Compound  Case  Method  Remark  Result
amorphous In-Ga-Zn-O (In:Ga:Zn = 2:1:2)  In atom (bonded to 6 O; 3.57 Å from the defect) at interstitial H (charge -1; as H on metal; nearest metals Ga at 1.7 Å, Ga at 1.8 Å, In at 2.7 Å, Zn at 3.0 Å and Ga at 3.3 Å)  HSE06 on r2SCAN geometries  such values missed their lab check, which had only other elements; a learned potential made the glass; usually not the lowest form at this charge  ¹¹⁵In nuclear quadrupole coupling constant (C_Q) 180 MHz
In<sub>2</sub>O<sub>3</sub> in the amorphous state  In atom (bonded to 5 O and 1 H; to 6 O without the defect; 2.18 Å from the defect) at interstitial H (charge -1; as H on metal; nearest metals In at 1.8 Å, In at 2.0 Å, In at 2.2 Å, In at 3.0 Å and In at 3.4 Å)  HSE06 on r2SCAN geometries  such values missed their lab check, which had only other elements; a learned potential made the glass; usually not the lowest form at this charge; includes a lasting rearrangement of the glass  ¹¹⁵In nuclear quadrupole coupling constant (C_Q) 238 MHz
amorphous In-Ga-Zn-O (In:Ga:Zn = 4:2:3)  In atom (bonded to 6 O; 2.90 Å from the defect) at an O vacancy holding two H (charge +2; as one H on metal and a hydroxyl; the missing O was bonded to 2 In and 2 Ga; nearest metals Ga at 1.8 Å, Ga at 2.2 Å, In at 2.4 Å, In at 2.5 Å and Zn at 3.5 Å)  r2SCAN meta-GGA  such values missed their lab check, which had only other elements; a learned potential made the glass; the sign means little, as η is near 1  ¹¹⁵In nuclear quadrupole coupling constant (C_Q) -182 MHz; η<sub>Q</sub> 0.96
amorphous In-Ga-Zn-O (In:Ga:Zn = 5:1:3)  In atom (bonded to 5 O at 1.99 to 2.46 Å), defect-free, melt-quenched sample 4  r2SCAN meta-GGA  such values missed their lab check, which had only other elements; a learned potential made the glass  ¹¹⁵In nuclear quadrupole coupling constant (C_Q) -398 MHz; η<sub>Q</sub> 0.50
amorphous In-Ga-Zn oxide (In:Ga:Zn = 3:1:2)  In atom (bonded to 5 O; to 6 O without the defect; 2.10 Å from the defect) at an O vacancy (charge 0; the missing O was bonded to 3 In; nearest metals In at 1.8 Å, In at 1.8 Å, In at 2.1 Å, Ga at 3.6 Å and Zn at 3.7 Å)  HSE06 on r2SCAN geometries  such values missed their lab check, which had only other elements; a learned potential made the glass  ¹¹⁵In nuclear quadrupole coupling constant (C_Q) -174 MHz
amorphous In-Ga-Zn-O (In:Ga:Zn = 1:3:2)  In atom (bonded to 5 O; 2.56 Å from the defect) at interstitial H (charge +1; as a hydroxyl; nearest metals Ga at 2.5 Å, In at 2.6 Å, Zn at 2.7 Å, Ga at 2.9 Å and Ga at 3.3 Å)  HSE06 on r2SCAN geometries  such values missed their lab check, which had only other elements; a learned potential made the glass  ¹¹⁵In nuclear quadrupole coupling constant (C_Q) -135 MHz
amorphous In-Zn oxide (In:Zn = 2:1)  In atom (bonded to 4 O; to 5 O without the defect; 2.40 Å from the defect) at an O vacancy (charge 0; the missing O was bonded to 2 In and 2 Zn; nearest metals In at 1.7 Å, Zn at 2.2 Å, In at 2.4 Å, Zn at 2.6 Å and Zn at 3.3 Å)  r2SCAN meta-GGA  such values missed their lab check, which had only other elements; a learned potential made the glass  ¹¹⁵In nuclear quadrupole coupling constant (C_Q) 257 MHz; η<sub>Q</sub> 0.60
In-Ga-O in the amorphous phase (In:Ga at. ratio 3:1)  In atom (bonded to 5 O at 2.08 to 2.20 Å), defect-free, melt-quenched sample 3  LAK on r2SCAN geometries  such values missed their lab check, which had only other elements; a learned potential made the glass  ¹¹⁵In nuclear quadrupole coupling constant (C_Q) -181 MHz
a-InGaZnO<sub>4</sub> (low density, 4.75 g/cc)  In atom (bonded to 5 O; 2.84 Å from the defect) at an O vacancy (charge +2; the missing O was bonded to 3 In and 1 Ga; nearest metals In at 2.0 Å, Ga at 2.2 Å, In at 2.4 Å, In at 2.8 Å and Zn at 3.5 Å)  HSE06 on r2SCAN geometries  such values missed their lab check, which had only other elements; a learned potential made the glass  ¹¹⁵In nuclear quadrupole coupling constant (C_Q) -124 MHz
amorphous In-Ga-Zn-O (In:Ga:Zn = 10:1:1)  In atom (bonded to 5 O at 2.02 to 2.28 Å), defect-free, melt-quenched sample 3  r2SCAN with semicore states  such values missed their lab check, which had only other elements; a learned potential made the glass  ¹¹⁵In nuclear quadrupole coupling constant (C_Q) -379 MHz
amorphous In-Ga-Zn-O (In:Ga:Zn = 1:1:2)  In atom (bonded to 4 O and 1 H; to 4 O without the defect; 1.93 Å from the defect) at interstitial H (charge -1; as H on metal; nearest metals Zn at 1.8 Å, In at 1.9 Å, Zn at 2.9 Å, Ga at 3.0 Å and Zn at 3.2 Å)  LAK on r2SCAN geometries  such values missed their lab check, which had only other elements; a learned potential made the glass; usually not the lowest form at this charge  ¹¹⁵In nuclear quadrupole coupling constant (C_Q) 138 MHz
amorphous In-Ga-Zn oxide (In:Ga:Zn = 2:1:1)  In atom (bonded to 6 O; 2.70 Å from the defect) at interstitial H (charge +1; as a hydroxyl; nearest metals In at 2.7 Å, In at 2.7 Å, In at 2.8 Å, In at 3.2 Å and Ga at 3.4 Å)  HSE06 on r2SCAN geometries  such values missed their lab check, which had only other elements; a learned potential made the glass  ¹¹⁵In nuclear quadrupole coupling constant (C_Q) 148 MHz
amorphous In-Ga-Zn-O (In:Ga:Zn = 3:1:1)  In atom (with a share of the trapped electrons; neighbours O at 2.13, 2.13 and 2.49 Å; nearest metal In at 2.95 Å; 2.92 Å from the defect) at interstitial H (charge -1; as a hydroxyl; nearest metals In at 2.7 Å, In at 2.7 Å, In at 2.9 Å, In at 3.0 Å and Ga at 3.0 Å)  LAK on r2SCAN geometries  such values missed their lab check, which had only other elements; a learned potential made the glass; metals trap two of the electrons, and in HSE06 such forms are almost never as stable as charge +1  ¹¹⁵In nuclear quadrupole coupling constant (C_Q) 381 MHz; η<sub>Q</sub> 0.56
In-Ga-O in the amorphous phase (In:Ga at. ratio 2:1)  In atom (bonded to 6 O; 3.59 Å from the defect) at an O vacancy (charge 0; the missing O was bonded to 4 In; nearest metals In at 1.9 Å, In at 2.1 Å, In at 2.2 Å, In at 2.6 Å and In at 3.6 Å)  r2SCAN meta-GGA  such values missed their lab check, which had only other elements; a learned potential made the glass; it may ionize in a larger cell  ¹¹⁵In nuclear quadrupole coupling constant (C_Q) -131 MHz; η<sub>Q</sub> 0.27
In-Zn-O in the amorphous phase (In:Zn at. ratio 5:1)  In atom (bonded to 6 O at 2.17 to 2.29 Å), defect-free, melt-quenched sample 2  r2SCAN with semicore states  such values missed their lab check, which had only other elements; a learned potential made the glass  ¹¹⁵In nuclear quadrupole coupling constant (C_Q) -169 MHz
amorphous In-Ga oxide (In:Ga = 1:1)  In atom (with a share of the trapped electrons; neighbours O at 2.17, 2.21, 2.23 and 2.29 Å; nearest metal In at 2.87 Å; 1.83 Å from the defect) at an O vacancy (charge 0; the missing O was bonded to 2 In and 1 Ga; nearest metals In at 1.6 Å, In at 1.8 Å, Ga at 2.2 Å, Ga at 3.6 Å and Ga at 3.7 Å)  LAK on r2SCAN geometries  such values missed their lab check, which had only other elements; a learned potential made the glass  ¹¹⁵In nuclear quadrupole coupling constant (C_Q) -285 MHz; η<sub>Q</sub> 0.65
amorphous In-Ga-Zn oxide (In:Ga:Zn = 1:1:4)  In atom (bonded to 5 O at 2.07 to 2.21 Å), defect-free, quenched sample 2  r2SCAN with semicore states  such values missed their lab check, which had only other elements; a learned potential made the glass  ¹¹⁵In nuclear quadrupole coupling constant (C_Q) -242 MHz
amorphous In-Ga-Zn oxide (In:Ga:Zn = 2:3:1)  In atom (bonded to 6 O at 2.07 to 2.53 Å), defect-free, quenched sample 1  LAK on r2SCAN geometries  such values missed their lab check, which had only other elements; a learned potential made the glass  ¹¹⁵In nuclear quadrupole coupling constant (C_Q) -183 MHz
amorphous In-Ga-Zn-O (In:Ga:Zn = 4:1:1)  In atom (bonded to 5 O at 2.06 to 2.27 Å), defect-free, melt-quenched sample 1  LAK on r2SCAN geometries  such values missed their lab check, which had only other elements; a learned potential made the glass; the sign means little, as η is near 1  ¹¹⁵In nuclear quadrupole coupling constant (C_Q) 135 MHz
amorphous In-Ga-Zn-O (In:Ga:Zn = 5:1:6)  In atom (with a share of the trapped electrons; neighbours O at 2.10, 2.12 and 2.15 Å; nearest metal Zn at 2.91 Å; 3.0 Å from the defect) at interstitial H (charge -1; as a hydroxyl; nearest metals In at 2.5 Å, In at 2.6 Å, Zn at 2.6 Å, Zn at 2.7 Å and In at 2.9 Å)  HSE06 on r2SCAN geometries  such values missed their lab check, which had only other elements; a learned potential made the glass; it may ionize in a larger cell; metals trap two of the electrons, and in HSE06 such forms are almost never as stable as charge +1; includes a lasting rearrangement of the glass  ¹¹⁵In nuclear quadrupole coupling constant (C_Q) 324 MHz; η<sub>Q</sub> 0.33
In-Zn-O in the amorphous phase (In:Zn at. ratio 1:3)  In atom (bonded to 5 O at 2.09 to 2.15 Å), defect-free, melt-quenched sample 4  HSE06 on r2SCAN geometries  such values missed their lab check, which had only other elements; a learned potential made the glass  ¹¹⁵In nuclear quadrupole coupling constant (C_Q) 138 MHz